At the HSE06 level, n-type carriers in half-Heusler TbNiSb shows a thermopower S with 1e+18 carriers/cm³ at 900 K of 31 μV/K, a thermopower S with 1e+19 carriers/cm³ at 900 K of -156 μV/K, a thermopower S with 1e+20 carriers/cm³ at 900 K of -299 μV/K and a thermopower S with 1e+21 carriers/cm³ at 900 K of -125 μV/K. At the HSE06+SOC level, n-type carriers in Ba<sub>2</sub>InO<sub>3</sub>Br (P4/nmm, No. 129) shows a thermopower S with 1e+18 carriers/cm³ at 300 K of -365 μV/K, a thermopower S with 1e+19 carriers/cm³ at 300 K of -179 μV/K and a thermopower S with 1e+20 carriers/cm³ at 300 K of -54 μV/K.